## Sn diffusion along the coincidence interface of Cu(111) with C-terminated 3C-SiC(-1-1-1), commensurate 13:9 interface supercell, rotated 13.9°, SiC strained -1.4%/-1.4%
r²SCAN results
remark: this method missed its lab check; an idealized interface
migration barrier of the Sn_Cu–V_Cu complex in the [$\bar{1}$01] direction: 1.30 eV
migration barrier of the Sn_Cu–V_Cu complex in the [1$\bar{2}$1] direction: 1.30 eV